DFT results

We ran LDA on AgAlTe2 [R-3m] (on the lattice of InAlTe2) and found that its density of electronic states g(E) within roughly 0.2 eV on either side of the Fermi level is 0.460 states/eV per atom and its average Fermi velocity is 4.859 10⁵ m/s.
We ran PBEsol on Cs2KGaF6 [Fm-3m] and found that its E_form is -2.9 eV atom⁻¹.